Simulation summary

1. C dangling bond (backed by three Si, a C adatom over a second-layer C) near the interface of SiO2 on the polar faces of 4H-SiC (model 2), 0.5 Å into the amorphous SiO2 from interface 1, the Si face, (0001), of 4H-SiC against SiO2, total charge 0, reaction: C• + H2 → C-H + H: LC-ωPBE (remark: one path at one site in one model; the released atom ends up bonded, not free; the same calculation in HSE06 missed its lab check) forward barrier 0.34 eV, reverse barrier 3.32 eV, reaction energy (final less initial state) -2.98 eV
2. oxygen vacancy close to the interface between amorphous SiO2 and (-201) β-Ga2O3, 1.7 Å into the β-Ga2O3 from interface 1, total charge +2, reaction: H in the O vacancy + H on a nearby anion → the vacancy + H2: HISS (remark: one path at one site in one model; the reactants have a lower arrangement; not checked against measurements) forward barrier 1.14 eV, reaction energy (final less initial state) 0.52 eV